HSE06+D3(BJ) predicts that ordered GaSe0.5S0.5 in R3m (+1% strain along the [1-100] axis, no transverse cell relaxation) has a calculated Eg (direct) of 1.956 eV, an energy relative to the unstrained structure of 0.803 meV atom⁻¹ and an applied uniaxial stress (σ > 0 for tension) of 1.151 GPa. r2SCAN predicts that ordered SnS0.5Se1.5 in P-3m1 has a calculated Eg (direct) of 1.159 eV. DD-r2SCANH gives ordered Cd0.75Hg0.25Se in R3m a calculated Eg (direct) of 1.026 eV. LDA gives Cl2O2Pb2Zn in C2/m a calculated Eg (direct) of 2.422 eV. HSE06 gives CsGeIO6 in P312 (in the RbGeO6I lattice) a calculated Eg (direct) of 4.888 eV. GW (G0W0@HSE06) predicts that ordered CdS0.5Se0.5 in P-4m2 ((110) in-plane biaxial strain of +4.5%, no out-of-plane cell relaxation) has a calculated Eg (direct) of 1.673 eV. PBE0-1/3 predicts that 10H-CSi in P3m1 has a calculated Eg (direct) of 5.512 eV. Measurements on CSi (cubic, F-43m) find a smallest direct gap of 6.0 eV (300 K). DD-RSH-CAM gives RhSbTi in F-43m (in the TiRhBi lattice) a calculated Eg (direct) of 2.093 eV. DD-RSH-CAM predicts that BeAg2GeTe3Se in P1 has a calculated Eg (direct) of 1.414 eV. HSE06 predicts that O5PbTi2 in Pmmn (in the CaTi2O5 lattice) has a calculated Eg (direct) of 3.493 eV. HSEsol gives BeHPSr in P3m1 a calculated Eg (direct) of 3.059 eV. HISS+SOC gives Br4Na2Pb in Cmmm a calculated Eg (direct) of 4.002 eV. GFN1-xTB (tight binding) gives ordered Ge0.5Si2.5N4 in F-43m (uniaxial [111] strain of +0.8%) a calculated Eg (direct) of 3.607 eV. DSH gives CsNaO4Os in I-4 (-1% (100) biaxial strain) a calculated Eg (direct) of 5.148 eV. r2SCAN+D3(BJ) predicts that alpha-PbO2-type GeO2 has a calculated Eg (direct) of 2.912 eV. Experiment gives GeO2 (rutile, P42/mnm) a band gap of 4.68 eV. M11-L gives rock-salt CaO in Fm-3m a calculated Eg (direct) of 4.652 eV. In the lab, it shows a smallest direct gap of 6.88 eV (NaCl type, single crystal, 2 K, direct gap at X point).